Formula  Case  Method  Remark  Result
amorphous oxide with a metal composition of In:Ga:Zn = 1:1:2  Ga atom (bonded to 4 O; 2.98 Å from the defect) at an O vacancy (charge +2; the missing O was bonded to 1 Ga and 2 Zn; nearest metals Zn at 2.4 Å, Zn at 2.5 Å, Ga at 3.0 Å, Zn at 3.6 Å and Zn at 3.6 Å)  LAK on r2SCAN geometries  such values missed their lab check; a learned potential made the glass  ⁷¹Ga quadrupolar coupling constant C_Q 21.1 MHz
otherwise H-covered Si(111)  reaction B2H6(g) → BH3* + BH3(g) (dissociative adsorption) at two neighbouring top atoms (bare Si and bare Si), 1.15 nm² cell  HSE06-D3(BJ)//r2SCAN+rVV10  not checked against measurements  adsorption energy before reaction (negative if bound) -0.37 eV; reaction energy from separated reactants to separated products 0.88 eV
N dopant at the O site of amorphous Ga-Zn-O with cation ratio Ga:Zn = 5:1  on a threefold-coordinated O site with Ga (1.84, 1.86 Å) and Zn (2.03 Å) neighbors in the pristine host  DFT-r2SCAN  a learned potential made the glass; not checked against measurements, and a related check on crystals missed; one site in one model  (-1/+1) thermodynamic transition level above the valence band edge 0.90 eV
amorphous InGaZnO4 (cooled at 270 K/ps)  O atom (bonded to 2 In and 1 Zn; 2.99 Å from the defect) at an O vacancy holding one H (charge -1; as H on metal; the missing O was bonded to 1 In, 1 Ga and 2 Zn; nearest metals Ga at 1.9 Å, In at 2.2 Å, Zn at 2.2 Å, Zn at 2.7 Å and Zn at 3.6 Å)  LAK on r2SCAN geometries  such values missed their lab check; a learned potential made the glass; it may ionize in a larger cell; metals trap two of the electrons, and in HSE06 such forms are almost never as stable as charge +1  oxygen-17 quadrupolar coupling C_Q 5.04 MHz